Computed values

When CeAl4C4 (I4/m) is calculated with DFT-r2SCAN, the occupation n_5d per Ce atom is 1.9, the occupation n_4f per Ce atom is 1.1, the centroid of the occupied Ce 4f PDOS (E_VBM = 0) is -0.94 eV, the occupation n_3p per Al atom is 1.5, the occupation n_2p per C atom is 3.7 and the centroid of the occupied C 2p PDOS (E_VBM = 0) is -2.48 eV. When RaSiH6 (R-3m) is calculated with DFT-r2SCAN, the hole eff. mass (ab plane) is 0.93 m₀ and the hole eff. mass (c direction) is 0.98 m₀. When La2FeGe3 (Fmmm) is calculated with DFT-r2SCAN, the Bader volume averaged over La sites is 23.0 Å^3, the Bader volume averaged over Fe sites is 18.3 Å^3 and the Bader volume averaged over Ge sites is 24.4 Å^3. When MnGa6 (P2_1/m) is calculated with DFT-r2SCAN, the Fermi-level DOS projected onto Mn 3d orbitals (per eV per Mn atom) is 0.78, the Fermi-level DOS projected onto Ga 4s orbitals (per eV per Ga atom) is 0.052 and the Fermi-level DOS projected onto Ga 4p orbitals (per eV per Ga atom) is 0.25. We ran DFT-r2SCAN on Ca3C3Cl2 (Cmcm) and found that its average Ca Bader charge is 1.51 e, its average C Bader charge is -0.95 e and its average Cl Bader charge is -0.84 e. We ran DFT-r2SCAN on K3LaTe2O9 (P6_3/mmc) and found that its Bader volume averaged over K sites is 19.6 Å^3, its Bader volume averaged over La sites is 18.6 Å^3, its Bader volume averaged over Te sites is 8.8 Å^3 and its Bader volume averaged over O sites is 16.3 Å^3. We ran DFT-r2SCAN on YIr3Ge2 (P6/mmm) and found that its unscreened plasma frequency is 5.19 eV, its vF,rms is 7.85 ×10⁵ m/s, its product of resistivity and mean free path is 15.9 ×10⁻¹⁶ Ω m², its smallest principal plasma frequency is 2.92 eV, its max. plasma freq. is 7.98 eV and its electrical resistivity times electron mean free path (ρ·λ) for transport along the best axis is 7.26 ×10⁻¹⁶ Ω m². When Mg2Rh4Zn3 (C2/m) is calculated with DFT-r2SCAN, the real relative permittivity (n² − k²) at 633 nm is -9.1 and the imaginary permittivity ε″ at 633 nm is 18. We ran DFT-r2SCAN on Mn4FeGa (C2/m) and found that its incompressibility is 99 GPa. When manaksite (KNaMnSi4O10) is calculated with r²SCAN+U shifted to the HSE06 gap, the direct optical absorption onset E_onset at 1 μm⁻¹ is 5.65 eV, the calculated offset of the absorption onset above the band gap is 1.47 eV, the direct optical absorption onset E_onset at 10 μm⁻¹ is 7.77 eV, the optical absorption coefficient for vertical transitions at a wavelength of 589 nm is 0.00 per μm and the ideal solar conversion efficiency of a 0.5 micron thick PV cell without phonon-assisted absorption is 0.0 %. We ran DFT-r2SCAN on Y2Ni4Ga3 (Cmce) and found that its average Y Bader charge is 1.62 e, its average Ni Bader charge is -0.68 e and its average Ga Bader charge is -0.18 e. When Pr12Pt7In (I4/mcm) is calculated with DFT-r2SCAN, the electronic density of states at the Fermi level N(EF) is 0.74 per eV per atom. When Cs2RbTl3Cl6 (C2/m) is calculated with r²SCAN+rVV10 shifted to the HSE06 gap, the RI at 589 nm (35° from the c axis) is 1.83, the index of refraction at 589 nm along a principal axis tilted 46° from a is 1.84 and the refractive index at 589 nm for light polarized along b is 1.84. We ran DFT-r2SCAN on ZrNi6In (P4/mmm) and found that its width of the photon-energy range with hyperbolic dispersion is 0.00 eV and its mean imaginary dielectric constant ε₂ due to interband transitions at wavelengths of 800 to 2500 nm is 47. We ran r²SCAN+rVV10 on BaPdSnBi (Cmcm) and found that its interband ε2 at 0.5 eV is 38, its interband ε2 at 0.75 eV is 31, its interband ε2 at 1 eV is 30, its interband ε2 at 1.25 eV is 22, its interband ε2 at 1.5 eV is 19 and its interband ε2 at 2 eV is 16. When CoVO3 (P-1) is calculated with r²SCAN+U, the net magnetic moment μ is 0.00 μB per atom. When Rh2IrAl3 (P4/mmm) is calculated with DFT-r2SCAN, the bare intraband plasma frequency ħω_p is 4.43 eV, the lowest bare plasma energy over all polarisations is 4.37 eV, the lowest plasmon excitation energy is 20.14 eV, the total solar absorptance of an opaque surface is 48 %, the luminous transmittance of a 10 nm thick film is 33 % and the width of the photon-energy range with hyperbolic dispersion is 0.00 eV. When Mg2GaSi (Amm2) is calculated with DFT-r2SCAN, the formation enthalpy is -0.12 eV atom⁻¹. We ran r²SCAN+rVV10 on C18H32Cl2N2O4 (P-1) and found that its average C Bader charge is 0.29 e, its average H Bader charge is 0.07 e, its average O Bader charge is -1.21 e, its average N Bader charge is -1.07 e and its average Cl Bader charge is -0.27 e. When YHf3Fe8 (R3m) is calculated with DFT-r2SCAN, the site-projected magnetic moment of Y is -0.44 μB. We ran DFT-r2SCAN on PtSnSe (P2_13) and found that its distance to the convex hull is 7 meV per atom, its atomisation energy per atom is 4.46 eV atom⁻¹, its crystal density is 10.34 g/cm3 and its formation energy with SOC is -0.614 eV atom⁻¹. We ran DFT-r2SCAN on La2MnIr4Ga3 (P-4m2) and found that its magnitude of CQ(Mn) is 9.12 MHz and its highest NQR transition frequency for Mn is 2.74 MHz. When Ba2CaPd3O6 (Fmmm) is calculated with DFT-r2SCAN, the elastic stiffness C11 is 143 GPa, the elastic stiffness C12 is 47.8 GPa, the elastic stiffness C13 is 82.3 GPa, the elastic stiffness C22 is 144 GPa, the elastic stiffness C23 is 45.1 GPa and the elastic stiffness C33 is 144 GPa. When Sc6SbAs3S2 (C2/m) is calculated with DFT-r2SCAN, the incompressibility is 89 GPa. When Na3CuO2 (Ibam) is calculated with DFT-HSE06, the calculated band-gap energy is 2.53 eV. We ran DFT-r2SCAN on Cs3CaV2O8 (C2/m) and found that its μ0M is 0.043 T and its degree of spin polarisation at the Fermi energy is -100 %. When CaRhP2O7 (Imma) is calculated with DFT-r2SCAN, the zz component of the P electric-field-gradient tensor in its principal axis system is 4.96 ×10²¹ V/m² and the EFG asymmetry parameter η at the P site is 0.72. We ran r²SCAN+rVV10 shifted to the HSE06 gap on CsAuTe3 (C2/c) and found that its calculated offset of the absorption onset above the band gap is 0.23 eV, its direct optical absorption onset E_onset at 10 μm⁻¹ is 1.53 eV, its optical absorption coefficient for vertical transitions at a wavelength of 589 nm is 34 per μm and its ideal solar conversion efficiency of a 0.5 micron thick PV cell without phonon-assisted absorption is 26.2 %. When MgAl6O10 (Cm) is calculated with DFT-r2SCAN, the hole effective mass along the a axis is 1.6 m₀ and the hole effective mass along b is 8.7 m₀. When Cs2O (P-3m1) is calculated with r²SCAN+rVV10, the closest Cs–O contact distance is 2.82 angstrom. We ran DFT-r2SCAN on RbKMg2Sb2 (P4mm) and found that its r2SCAN-calculated gap in the absence of spin-orbit effects is 1.62 eV. We ran DFT-r2SCAN on In8IrO8 (Fm-3m) and found that its average In Bader charge is 1.47 e, its average Ir Bader charge is -1.41 e and its average O Bader charge is -1.29 e.